Computed values

r2SCAN+rVV10 predicts that AuSb in Cmcm has an Au 5d PDOS at EF (states/eV/Au atom) of 0.11, a Sb 5s PDOS at EF (states/eV/Sb atom) of 0.031 and a Sb 5p PDOS at EF (states/eV/Sb atom) of 0.58. DFT-r2SCAN gives FeCo2Pt5 in Pbam a Fe 3d PDOS at EF (states/eV/Fe atom) of 0.67, a Co 3d PDOS at EF (states/eV/Co atom) of 0.71 and a Pt 5d PDOS at EF (states/eV/Pt atom) of 0.42. r2SCAN+rVV10 gives PdCrTe6 in P-1 a Pd 4d PDOS at EF (states/eV/Pd atom) of 0.33, a Cr 3d PDOS at EF (states/eV/Cr atom) of 0.44, a Te 5s PDOS at EF (states/eV/Te atom) of 0.020 and a Te 5p PDOS at EF (states/eV/Te atom) of 0.35. r2SCAN+rVV10 gives InTa2Te4 in Imm2 an In 5s PDOS at EF (states/eV/In atom) of 0.050, an In 5p PDOS at EF (states/eV/In atom) of 0.11, a Ta 5d PDOS at EF (states/eV/Ta atom) of 1.26, a Te 5s PDOS at EF (states/eV/Te atom) of 0.012 and a Te 5p PDOS at EF (states/eV/Te atom) of 0.12. DFT-r2SCAN gives Sr2Ag4Sn3Ge in P-4m2 a Sr 4d PDOS at EF (states/eV/Sr atom) of 0.37, an Ag 4d PDOS at EF (states/eV/Ag atom) of 0.080, a Sn 5s PDOS at EF (states/eV/Sn atom) of 0.047, a Sn 5p PDOS at EF (states/eV/Sn atom) of 0.64, a Ge 4s PDOS at EF (states/eV/Ge atom) of 0.080 and a Ge 4p PDOS at EF (states/eV/Ge atom) of 0.47. DFT-r2SCAN gives HfIr3Ga2 in P4/mmm a Hf 5d PDOS at EF (states/eV/Hf atom) of 0.42, an Ir 5d PDOS at EF (states/eV/Ir atom) of 0.21, a Ga 4s PDOS at EF (states/eV/Ga atom) of 0.011 and a Ga 4p PDOS at EF (states/eV/Ga atom) of 0.081. DFT-r2SCAN gives Y4P3S in I4/mmm an Y 4d PDOS at EF (states/eV/Y atom) of 0.32, a P 3p PDOS at EF (states/eV/P atom) of 0.068 and a S 3p PDOS at EF (states/eV/S atom) of 0.040. DFT-r2SCAN predicts that CeIrGeH in P-6m2 has a Ce 5d PDOS at EF (states/eV/Ce atom) of 0.45, a Ce 4f PDOS at EF (states/eV/Ce atom) of 1.47, an Ir 5d PDOS at EF (states/eV/Ir atom) of 0.36, a Ge 4s PDOS at EF (states/eV/Ge atom) of 0.015, a Ge 4p PDOS at EF (states/eV/Ge atom) of 0.46 and a H 1s PDOS at EF (states/eV/H atom) of 0.046. DFT-r2SCAN predicts that Sc2MgIn2 in P4/mbm has a Sc 3d PDOS at EF (states/eV/Sc atom) of 1.06, an In 5s PDOS at EF (states/eV/In atom) of 0.019 and an In 5p PDOS at EF (states/eV/In atom) of 0.38. DFT-r2SCAN gives Sc3Pd4 in R-3 a Sc 3d PDOS at EF (states/eV/Sc atom) of 0.62 and a Pd 4d PDOS at EF (states/eV/Pd atom) of 0.10. DFT-r2SCAN predicts that Y8IrAu2 in C2/m has an Y 4d PDOS at EF (states/eV/Y atom) of 0.57, an Ir 5d PDOS at EF (states/eV/Ir atom) of 0.13 and an Au 5d PDOS at EF (states/eV/Au atom) of 0.053. DFT-r2SCAN predicts that CaPd4Sn6 in I-42m has a Ca 3d PDOS at EF (states/eV/Ca atom) of 0.34, a Pd 4d PDOS at EF (states/eV/Pd atom) of 0.32, a Sn 5s PDOS at EF (states/eV/Sn atom) of 0.17 and a Sn 5p PDOS at EF (states/eV/Sn atom) of 0.48.